DFT results

* hexagonal ZrRhSn [P-62m, #189]: r2SCAN bulk modulus 157 GPa
* rhombohedral ordered In0.5Ga0.5F3 [R-3, #148]: r2SCAN bulk modulus 30 GPa
* Sr2CoSi2O7 [P-421m]: r2SCAN+U bulk modulus 96 GPa
* orthorhombic Rh2ZnAl [Pmma, #51]: r2SCAN bulk modulus 205 GPa
* Ba2Mg3Pd2 [C2/m]: r2SCAN bulk modulus 36 GPa
* tetragonal RuIr8 [I4/mmm, #139]: r2SCAN bulk modulus 376 GPa
* BaCu2SiSeS3 [P1]: r2SCAN bulk modulus 41 GPa
* tetragonal Rb2V3O8 [P4bm, #100]: r2SCAN+U bulk modulus 42 GPa
* tetragonal Ti4FeRu5 [P4/mmm, #123]: r2SCAN bulk modulus 229 GPa
* tetragonal Sc3Ga2Ge3 [I4cm, #108]: r2SCAN bulk modulus 86 GPa
* tetragonal La2Rh4Ga3Al [P-4m2, #115]: r2SCAN bulk modulus 124 GPa
* triclinic Li2Cu5Si4O14 [P-1, #2]: r2SCAN bulk modulus 80 GPa
* tetragonal Y2Rh4GaGe3 [P-4m2, #115]: r2SCAN bulk modulus 151 GPa
* LaB2O4F [Pbca]: r2SCAN bulk modulus 85 GPa
* NiSO3·6H2O [R3]: r2SCAN+U+rVV10 bulk modulus 40 GPa
* Mg14GaAl [P-6m2]: r2SCAN bulk modulus 43 GPa